First-principles data

At the r2SCAN+rVV10 shifted to the HSE06 gap level, Na2Zn3(SeO3)4·2H2O (space group C2/c) shows an absorption threshold for vertical transitions at α = 1 μm⁻¹ of 5.71 eV, a calculated absorption threshold measured from the band-gap energy of 0.19 eV, an absorption threshold for vertical transitions at α = 10 μm⁻¹ of 5.87 eV, an optical absorption coefficient for vertical transitions at a wavelength of 589 nm of 0.00 per μm and an ideal solar conversion efficiency of a 0.5 micron thick PV cell without phonon-assisted absorption of 0.0 %.

At the r2SCAN shifted to the HSE06 gap+SOC level, YPb2TlCl8 (space group P2/m) shows an absorption threshold for vertical transitions at α = 1 μm⁻¹ of 3.79 eV, a calculated absorption threshold measured from the band-gap energy of 0.35 eV, an absorption threshold for vertical transitions at α = 10 μm⁻¹ of 4.36 eV, an optical absorption coefficient for vertical transitions at a wavelength of 589 nm of 0.00 per μm and an ideal solar conversion efficiency of a 0.5 micron thick PV cell without phonon-assisted absorption of 0.2 %.

At the r2SCAN+U shifted to the HSE06 gap level, UCdNa2Cl8 (space group P2/m) shows an absorption threshold for vertical transitions at α = 1 μm⁻¹ of 4.21 eV, a calculated absorption threshold measured from the band-gap energy of 0.96 eV, an absorption threshold for vertical transitions at α = 10 μm⁻¹ of 5.32 eV, an optical absorption coefficient for vertical transitions at a wavelength of 589 nm of 0.00 per μm and an ideal solar conversion efficiency of a 0.5 micron thick PV cell without phonon-assisted absorption of 0.3 %.

At the r2SCAN+U shifted to the HSE06 gap level, TiCaRbF6 (space group Imma) shows an absorption threshold for vertical transitions at α = 1 μm⁻¹ of 5.49 eV, a calculated absorption threshold measured from the band-gap energy of 2.19 eV, an absorption threshold for vertical transitions at α = 10 μm⁻¹ of 7.92 eV, an optical absorption coefficient for vertical transitions at a wavelength of 589 nm of 0.00 per μm and an ideal solar conversion efficiency of a 0.5 micron thick PV cell without phonon-assisted absorption of 0.2 %.